Simulation summary

formula & symmetry & case & method & result \\
\hline
Ti4CoZn3(110) surface & P4/mmm & t_film = 8.5 Å & GGA-PBEsol & computed band gap Eg 0.00 eV \\
AuNiBi2 & P-3m1 & (10-10) surface, 11.3 Å film & vdW-DF3-opt1 & N(E) within ~0.2 eV of EF 0.494 states/eV per atom \\